Compound	System	Functional	Remark	Result
HF-mediated Si–O bond scission in the SiO2 model cluster Si(OH)3-OSiH3 in water	no further explicit waters, etchant at 1 mol/L, an alternative to the lowest path found, associative path	ωB97M-V/C-PCM//B3LYP-D4	this method missed its lab check	ΔG‡(25 °C, largest rise from reactants or any earlier minimum) 101.2 kJ/mol
H2F3⁻-mediated Si–Ge bond scission in the SiGe model cluster Si(GeH3)(OH)2-GeH3 in water	microsolvated by 3 extra waters, 1 mol/L etchant, associative route	PBE0-D3(BJ)/SMD//B3LYP-D4	this method missed its lab check; ωB97M-V's barriers for Ge and SiGe are far above those from measured etch rates	ΔG‡(25 °C, largest rise from reactants or any earlier minimum) 52.9 kJ/mol; log10 of the Eyring rate constant per bond (s⁻¹) at 25 °C and 1 M etchant 3.5
the aqueous oxidation of the Ge-Si bond of Ge(SiH3)2(OH)-SiH3 (a cluster model of SiGe) by peracetic acid	3 further explicit waters, etchant at 1 mol/L, multistep oxidation	PBE0-D3(BJ)/SMD//B3LYP-D4	this method missed its lab check; the vibrations don't confirm a saddle; ωB97M-V's barriers for Ge and SiGe are far above those from measured etch rates	ΔG‡(25 °C, largest rise from reactants or any earlier minimum) 69.4 kJ/mol; log10 of the Eyring rate constant per bond (s⁻¹) at 25 °C and 1 M etchant 0.6
aqueous cleavage of the Si-O bond of Si(CH2SiH3)(OH)2-OSiH3 (a cluster model of a low-k film or a silane's monolayer) by F⁻	microsolvated by 3 extra waters, 1 mol/L etchant, associative route	ωB97M-V/SMD//B3LYP-D4	this method missed its lab check	ΔG‡(25 °C, largest rise from reactants or any earlier minimum) 64.9 kJ/mol; log10 of the Eyring rate constant per bond (s⁻¹) at 25 °C and 1 M etchant 1.4; decimal logarithm of the second-order Eyring rate coefficient per bond in dm³ mol⁻¹ s⁻¹ at 25 °C and infinite dilution 1.4
aqueous cleavage of the Si-N bond of SiF2-NH in the ring SiF2NH(SiH2NH)2 (a cluster model of silicon nitride) by HF with H3O⁺	3 more waters included explicitly, 1 mol dm⁻³ etchant with its components already associated, proceeds associatively	PBE0-D3(BJ)/SMD//B3LYP-D4	this method missed its lab check; rough, as its top isn't a saddle; ωB97M-V's Si-N barriers are far below those from measured etch rates	ΔG‡(25 °C, largest rise from reactants or any earlier minimum) 33.0 kJ/mol; lg(k/s⁻¹) per bond from Eyring theory at 25 °C and c(preassociated etchant) = 1 mol/L 7.0
the aqueous cleavage of the Ge-O bond of GeH2(SiH3)-OH (a cluster model of SiGe) by HF2⁻	3 further explicit waters, etchant at 1 mol/L, associative path	ωB97M-V/C-PCM//B3LYP-D4	this method missed its lab check	ΔG‡(25 °C, largest rise from reactants or any earlier minimum) 60.5 kJ/mol; log10 of the Eyring rate constant per bond (s⁻¹) at 25 °C and 1 M etchant 2.2
the aqueous cleavage of the Si-C bond of Si(OH)3-CH(SiH3)2 (a cluster model of SiC or SiCO) by HF	3 further explicit waters, etchant at 1 mol/L, associative path	ωB97M-V/SMD//B3LYP-D4	this method missed its lab check	ΔG‡(25 °C, largest rise from reactants or any earlier minimum) 134.8 kJ/mol; log10 of the Eyring rate constant per bond (s⁻¹) at 25 °C and 1 M etchant -10.8; decimal logarithm of the second-order Eyring rate coefficient per bond in dm³ mol⁻¹ s⁻¹ at 25 °C and infinite dilution -10.8
aqueous reaction of H3PO4 with Si(OH)3–NH2 (a molecular model of silicon nitride) to cleave the Si–N linkage	microsolvated by 4 extra waters, 1 mol/L etchant, associative route	PBE0-D3(BJ)/SMD//B3LYP-D4	this method missed its lab check; ωB97M-V's Si-N barriers are far below those from measured etch rates	ΔG‡(25 °C, largest rise from reactants or any earlier minimum) 23.6 kJ/mol; log10 of the Eyring rate constant per bond (s⁻¹) at 25 °C and 1 M etchant 8.7
the aqueous cleavage of the In-O bond of In(OH)2(H2O)-OGa(OH)2(H2O) (a cluster model of an oxide of In, Ga, Zn or Sn, such as IGZO or ITO) by HF2⁻	3 further explicit waters, etchant at 1 mol/L, a path on which the metal first binds the new group	r2SCAN-D4/SMD//B3LYP-D4	this method missed its lab check; the metal has fewer neighbors than in many solids, so may react far more easily than its film; the metal may hold too few waters; ωB97M-V's barriers on metals are below measured ones; forms with a further bridge, which can be much lower, were left out	ΔG‡(25 °C, largest rise from reactants or any earlier minimum) 40.0 kJ/mol; log10 of the Eyring rate constant per bond (s⁻¹) at 25 °C and 1 M etchant 5.8
the aqueous cleavage of the Si-F bond of Si(SiH3)3-F (a cluster model of silicon after a halogen's etch) by OH⁻	6 further explicit waters, etchant at 1 mol/L, associative path	LC-ωPBE-D3(BJ)/SMD//B3LYP-D4	this method missed its lab check; rough, as its top isn't a saddle	ΔG‡(25 °C, largest rise from reactants or any earlier minimum) 23.0 kJ/mol; log10 of the Eyring rate constant per bond (s⁻¹) at 25 °C and 1 M etchant 8.8
Si-Si dimer bond cleavage by aqueous HF2⁻ at SiH-Si in the H-terminated nine-atom Si(100) cage cluster model of silicon	microsolvated by 3 extra waters, 1 mol/L etchant, associative route	ωB97M-V/SMD//B3LYP-D4	this method missed its lab check	ΔG‡(25 °C, largest rise from reactants or any earlier minimum) 73.5 kJ/mol; log10 of the Eyring rate constant per bond (s⁻¹) at 25 °C and 1 M etchant -0.1; decimal logarithm of the second-order Eyring rate coefficient per bond in dm³ mol⁻¹ s⁻¹ at 25 °C and infinite dilution -0.1
aq. HO2⁻ oxidation of Ge(OH)3-SiH3 (Ge-Si bond, cluster model for SiGe)	+3 explicit H₂O, c(etchant) = 1 mol/L, stepwise oxidation, alternative to the most favorable path found	LC-ωPBE-D3(BJ)/SMD//B3LYP-D4	this method missed its lab check; ωB97M-V's barriers for Ge and SiGe are far above those from measured etch rates	ΔG‡(25 °C, largest rise from reactants or any earlier minimum) 93.4 kJ/mol
water attack on cluster-modeled GeSn (GeH2(OH)-SnH3) with Ge-Sn bond rupture in aqueous solution	direct reaction in pure water with no adduct, 3 more waters included explicitly, alternative to the lowest route found	r2SCAN-D4/SMD//B3LYP-D4	this method missed its lab check	ΔG‡(25 °C, largest rise from reactants or any earlier minimum) 104.2 kJ/mol
Ge-H cleavage reaction between the OH⁻ anion and SiGe in aqueous media (cluster model: Ge(SiH3)F2-H)	3 additional explicit H₂O, etchant at 1 mol L⁻¹, alternative pathway (associative) rather than the lowest found	ωB97M-V/C-PCM//B3LYP-D4	this method missed its lab check; rough, as a constrained structure stands in for a saddle; ωB97M-V's barriers for Ge and SiGe are far above those from measured etch rates	ΔG‡(25 °C, largest rise from reactants or any earlier minimum) 125.8 kJ/mol
the aqueous cleavage of the Si-O bond of Si(OSiH3)(OH)2-OSiH3 (a cluster model of SiO2) by water (helped by ethylenediamine)	3 further explicit waters, etchant at 1 mol/L, associative path	ωB97M-V/SMD//B3LYP-D4	this method missed its lab check	ΔG‡(25 °C, largest rise from reactants or any earlier minimum) 52.9 kJ/mol; log10 of the Eyring rate constant per bond (s⁻¹) at 25 °C and 1 M etchant 3.5; decimal logarithm of the second-order Eyring rate coefficient per bond in dm³ mol⁻¹ s⁻¹ at 25 °C and infinite dilution 3.7
the aqueous cleavage of the P-O bond of PH(O)(OCH2CH3)-OCH2CH3 by acid hydrolysis with H3O⁺	3 further explicit waters, etchant at 1 mol/L, an alternative to the lowest path found, direct path with no adduct	LC-ωPBE-D3(BJ)/SMD//B3LYP-D4	this method missed its lab check; a structure keeps a stray imaginary mode; probably too high, as the hydronium must stay beside the bond	ΔG‡(25 °C, largest rise from reactants or any earlier minimum) 128.3 kJ/mol
aqueous cleavage of the Ge-Si bond of Ge(OSiH3)2(SiH3)-SiH3 (a cluster model of SiGe under its native oxide) by F⁻	microsolvated by 3 extra waters, 1 mol/L etchant, associative route	LC-ωPBE-D3(BJ)/SMD//B3LYP-D4	this method missed its lab check; B3LYP-D4 and ωB97M-V disagree, so the saddle may be misplaced; ωB97M-V's barriers for Ge and SiGe are far above those from measured etch rates	ΔG‡(25 °C, largest rise from reactants or any earlier minimum) 152.0 kJ/mol; log10 of the Eyring rate constant per bond (s⁻¹) at 25 °C and 1 M etchant -13.8
HO2⁻-mediated Ge–Ge bond oxidation of the Ge model cluster GeH(OH)2–GeH3 in water	stepwise oxidative pathway, 1 M etchant, 3 added explicit waters	ωB97M-V/SMD//B3LYP-D4	this method missed its lab check; probably too high, as this functional overestimates saddles with a long O-O bond; ωB97M-V's barriers for Ge and SiGe are far above those from measured etch rates	ΔG‡(25 °C, largest rise from reactants or any earlier minimum) 83.7 kJ/mol; log10 of the Eyring rate constant per bond (s⁻¹) at 25 °C and 1 M etchant -1.9; decimal logarithm of the second-order Eyring rate coefficient per bond in dm³ mol⁻¹ s⁻¹ at 25 °C and infinite dilution -1.9
F⁻-induced Ge–Si bond scission in the SiGe model cluster Ge(SiH3)(OH)2-SiH3 in water	3 additional explicit water molecules, 1 M etchant, direct pathway without an adduct, not the lowest path found	ωB97M-V/SMD//B3LYP-D4	this method missed its lab check; ωB97M-V's barriers for Ge and SiGe are far above those from measured etch rates	ΔG‡(25 °C, largest rise from reactants or any earlier minimum) 124.6 kJ/mol
H3O⁺-promoted hydrolysis of the Si–N bond of the Si3N4 model cluster Si(NH2)2F-NHSiH3 in water	microsolvated by 3 extra waters, 1 mol/L etchant, associative route	DLPNO-CCSD(T)/CBS//B3LYP-D4 plus ωB97M-V/SMD solvation	this method missed its lab check; probably overstates the barrier, as another protonated group would leave first; ωB97M-V's Si-N barriers are far below those from measured etch rates	ΔG‡(25 °C, largest rise from reactants or any earlier minimum) 43.7 kJ/mol; log10 of the Eyring rate constant per bond (s⁻¹) at 25 °C and 1 M etchant 5.1
the aqueous cleavage of the Si-C bond of SiF3-CH3 (a cluster model of a low-k organosilicate) by F⁻	3 further explicit waters, etchant at 1 mol/L, an alternative to the lowest path found, associative path	LC-ωPBE-D3(BJ)/SMD//B3LYP-D4	this method missed its lab check; rough, as a constrained structure stands in for a saddle	ΔG‡(25 °C, largest rise from reactants or any earlier minimum) 129.6 kJ/mol
the aqueous cleavage of the Si-H bond of SiH-H on an edge of a ten-atom cage cut from silicon and capped with H, as on a (100) face (a cluster model of silicon) by OH⁻	3 further explicit waters, etchant at 1 mol/L, associative path	ωB97M-V/C-PCM//B3LYP-D4	this method missed its lab check	ΔG‡(25 °C, largest rise from reactants or any earlier minimum) 67.5 kJ/mol; log10 of the Eyring rate constant per bond (s⁻¹) at 25 °C and 1 M etchant 1.0
Si–O bond cleavage in Si(OSiH3)2F-OSiH3 (SiO2 cluster model) by HF with acetic acid in aqueous solution	reactants plus 3 explicit H2O, preformed etchant complex conc. 1 M, associative mechanism, alt. to lowest path found	ωB97M-V/C-PCM//B3LYP-D4	this method missed its lab check	ΔG‡(25 °C, largest rise from reactants or any earlier minimum) 58.2 kJ/mol
HF2⁻-mediated Nb–O bond scission in the Nb2O5 model cluster NbO(OH)2-ONbO(OH)2 in water	3 additional explicit waters, etchant concentration 1 mol/L, via initial coordination of the entering group to the metal	PBE0-D3(BJ)/SMD//B3LYP-D4	this method missed its lab check; the metal has fewer neighbors than in many solids, so may react far more easily than its film; the metal may hold too few waters; ωB97M-V's barriers on metals are below measured ones; forms with a further bridge, which can be much lower, were left out	ΔG‡(25 °C, largest rise from reactants or any earlier minimum) 32.5 kJ/mol; log10 of the Eyring rate constant per bond (s⁻¹) at 25 °C and 1 M etchant 7.1